First-principles data

Calculations on W5Si3 in I4/mcm (W5Si3-type, uniaxial tension along [100], other stress components relaxed) with DFT (r2SCAN) yield a bond distance r_W–Si (bond with the largest elongation, ε_tensile = 0%) of 2.583 Å, a bond distance r_W–Si (bond with the largest elongation, ε_tensile = 1%) of 2.598 Å, a bond distance r_W–Si (bond with the largest elongation, ε_tensile = 2.5%) of 2.622 Å, a bond distance r_W–Si (bond with the largest elongation, ε_tensile = 5%) of 2.667 Å, a bond distance r_W–Si (bond with the largest elongation, ε_tensile = 7.5%) of 2.719 Å and a bond distance r_W–Si (bond with the largest elongation, ε_tensile = 10%) of 2.785 Å.